Simulation summary

When the reaction GeH4(g) + Cl* → GeH3* + HCl(g) (exchange with a surface group; the two bonds swap partners) at a surface Si atom that is rebonded to a step on Cl-covered Si(001)-2×1 with rebonded SB steps (periodic surface cell, 4.73 nm²) is calculated with r2SCAN+rVV10, the bond distance of the new Ge-Si bond in the product state is 2.39 Å.